compound, system, method, remark, stable charge across the gap of Si [e]
Si2N2O layer on Si(001), "Si dangling bond (backed by three Si, a centre of the Pb family) with added H near the interface, 0.9 Å into the Si from interface 1", HISS, one site in one model; shallow levels aren't counted; a lower structure may be missing, 0.00
regular Si-Si bond with added H and NH2 near the interface of SiO2 on Si(001) (model 2), 1.9 Å into the Si from interface 1, DFT-HSE06, one site in one model; shallow levels aren't counted; a lower structure may be missing, 0.00
O-vacancy defect near the interface between HfO2 and Si(001), "6.6 Å into the amorphous HfO2 from interface 2, the lower (001) face of Si against HfO2, at a site bonded to 3 Hf", DFT-HSE06, one site in one model; shallow levels aren't counted; a lower structure may be missing, 2
O-vacancy defect near the interface between Si4O5N2 and Si(001), "0.6 Å into the Si from interface 2, at a site bonded to 2 Si", DFT-HSE06, one site in one model; shallow levels aren't counted; a nearby site is lower; a lower state of another sort isn't counted, 0.00
an N dangling bond (backed by three Si) near the interface of Si3N4 on Si(111), 5.1 Å into the amorphous Si3N4 from interface 1, DFT-HSE06, one site in one model; shallow levels aren't counted, -1
Si dangling bond (backed by two Si and one O) with B in place of the Si near the interface of La-doped HfO2/SiO2 on Si(001), "0.4 Å into the Si from interface 4, the lower (001) face of Si against SiO2", DFT-HSE06, one site in one model; shallow levels aren't counted, 0.00
V_O near the interfaces of a Hf0.5Zr0.5O2/SiO2 bilayer on Si(001), "2.2 Å into the amorphous SiO2 from interface 1, the upper (001) face of Si against SiO2, at a site bonded to 2 Si", HISS, one site in one model; shallow levels aren't counted, 0.00
O-vacancy defect near the interface between Al2O3 and Si(001), "5.4 Å into the amorphous Al2O3 from interface 1, the upper (001) face of Si against Al2O3, at a site bonded to 4 Al", DFT-r2SCAN, one site in one model; shallow levels aren't counted; a lower structure may be missing, 2